Calculated properties

Li2B2S5(112) surface in Cmcm
functional: DFT (r2SCAN)
surface energy σ: 0.18 J/m2

Li2SbSe3(01-1) surface in P-1
functional: DFT (r2SCAN)
surface energy σ: 0.20 J/m2